Calculated properties

formula & symmetry & case & method & remark & result \\
\hline
CdZn$_{3}$S$_{2}$Te$_{2}$ & No. 35 & +1% axial strain in the [001] direction & PBE0@PBE & - & calculated minimum direct energy gap 2.189 eV \\
MgLaScO$_{4}$ & No. 107 & - & SevenNet-0 (machine-learned potential) & - & formation energy -3.0 eV atom⁻¹ \\
ZrBr$_{4}$ & No. 13 & (001) biaxial strain, ε = +3% & LDA & doubtful & electron effective mass m* 2.20 m0 \\
CuS & No. 131 & - & PBEsol+D3 & - & near-Fermi-level density of states (DOS, window half-width ≈ 0.2 eV) 0.366 states/eV per atom; average electron speed at the Fermi level 6.640 10⁵ m/s \\